Computed values

When a single W adatom on Cu(100) under 1.5% of biaxial tension is calculated with transition-state theory on r²SCAN+rVV10 (remark: not checked against measurements; functionals disagree on its spin), the rate per path of hopping in the easiest direction (25 °C) is 3.4 s⁻¹, the rate per path of hopping in the easiest direction (100 °C) is 810 s⁻¹, the rate per path of hopping in the easiest direction (250 °C) is 420000 s⁻¹ and the rate per path of hopping in the easiest direction (400 °C) is 1.4e+07 s⁻¹.